compound & space group & theory & result \\
\hline
MnPt$_{6}$In & Fm$\bar{3}$m, cubic & r2SCAN+SOC & magnetocrystalline anisotropy constant 1.02 MJ/m³; MCA energy 0.80 meV per magnetic atom \\
Pd$_{8}$Pt$_{2}$Ag & C2/m, monoclinic & r2SCAN+SOC & magnetocrystalline anisotropy constant 3.35 MJ/m³; MCA energy 0.35 meV per magnetic atom; magnetocrystalline anisotropy field μ₀H_A 37 T; hardness parameter κ 9.12; theoretical maximum energy product 10 kJ/m³ \\
Ta$_{2}$FeGa$_{3}$ & P6$_{3}$/mmc, hexagonal & r2SCAN+SOC & magnetocrystalline anisotropy constant -0.13 MJ/m³; MCA energy -0.070 meV per magnetic atom \\
Ni$_{2}$PdPt & Pmmm, orthorhombic & r2SCAN+SOC & magnetocrystalline anisotropy constant 2.07 MJ/m³; MCA energy 0.34 meV per magnetic atom; magnetocrystalline anisotropy field μ₀H_A 9.1 T; hardness parameter κ 2.81; theoretical maximum energy product 65 kJ/m³ \\
V2FeGe & Ama2 & r2SCAN+SOC & magnetocrystalline anisotropy constant 0.069 MJ/m³; MCA energy 0.022 meV per magnetic atom \\
Gd(OH)$_{2}$Cl & P2$_{1}$/m, monoclinic & r2SCAN+SOC & magnetocrystalline anisotropy constant 0.18 MJ/m³; MCA energy 0.082 meV per magnetic atom \\
Zr2CoZn3 & R-3m & r2SCAN+SOC & magnetocrystalline anisotropy constant 0.097 MJ/m³; MCA energy 0.058 meV per magnetic atom \\
CsMnGaF$_{6}$ & Imma, orthorhombic & r2SCAN+SOC & magnetocrystalline anisotropy constant 0.011 MJ/m³; MCA energy 0.010 meV per magnetic atom \\
Y$_{2}$Mn$_{2}$Cu$_{15}$ & R$\bar{3}$m, rhombohedral & r2SCAN+SOC & magnetocrystalline anisotropy constant 0.018 MJ/m³; MCA energy 0.015 meV per magnetic atom \\
Ni$_{6}$GaSi & P4/mmm, tetragonal & r2SCAN+SOC & magnetocrystalline anisotropy constant -0.0072 MJ/m³ \\
Hf2Zr6Fe & P-62m & r2SCAN+SOC & magnetocrystalline anisotropy constant -0.29 MJ/m³; MCA energy -0.36 meV per magnetic atom \\
Cs$_{2}$CrH$_{5}$ & P4/mmm, tetragonal & r2SCAN+SOC & magnetocrystalline anisotropy constant -0.030 MJ/m³; MCA energy -0.031 meV per magnetic atom \\
La$_{3}$FeC$_{4}$ & C2/m, monoclinic & r2SCAN+SOC & magnetocrystalline anisotropy constant 0.0074 MJ/m³; MCA energy 0.0064 meV per magnetic atom \\
FePd$_{2}$Cu$_{2}$ & C2/m, monoclinic & r2SCAN+SOC & magnetocrystalline anisotropy constant 0.018 MJ/m³ \\
GdScV$_{2}$O$_{8}$ & I$\bar{4}$m2, tetragonal & r2SCAN+SOC & magnetocrystalline anisotropy constant 0.13 MJ/m³; MCA energy 0.12 meV per magnetic atom \\
RuPd$_{7}$Pt$_{4}$ & P$\bar{3}$m1, trigonal & r2SCAN+SOC & magnetocrystalline anisotropy constant 0.40 MJ/m³; MCA energy 0.064 meV per magnetic atom \\